| formula | symmetry | system | functional | result |
|---|---|---|---|---|
| SrRu2O6 | P-31m | (0001) plane strained biaxially by -4.5% | DFT-PBEsol | volume 13.2 Å³/atom |
| CdZn6Se7 | R3m | - | DFT-PBEsol | calculated minimum direct energy gap 0.838 eV |
| CdSiPBi | I2_12_12_1 | +1.2% strain applied along the [010] axis | DFT-PBEsol | volume 26.2 Å³/atom |
| ZnMg3S3Se | R3m | (11-20) plane strained biaxially by +0.5% | DFT-r2SCAN | lattice parameter a 4.009 Å; c lattice constant 39.58 Å; ρ 2.847 g cm⁻³; average nearest-neighbor distance ⟨d_NN⟩ 2.427 Å; shortest Se nearest-neighbour distance 2.518 Å; longest Se–X distance (X = first-shell neighbor) 2.576 Å |